According to harmonic transition-state theory on r²SCAN+rVV10//rev-vdW-DF2, *C2H5 → *CH3CH + *H over Rh(111) (remark: the same calculation in rev-vdW-DF2 missed its lab check on barriers; the slab's lower magnetic state isn't used) has a log10 of the forward rate constant in s⁻¹ (200 °C) of 11.0, a log10 of the forward rate constant in s⁻¹ (300 °C) of 11.2, a log10 of the forward rate constant in s⁻¹ (400 °C) of 11.4 and a log10 of the backward rate constant in s⁻¹ (300 °C, per site at unit coverages) of 6.4.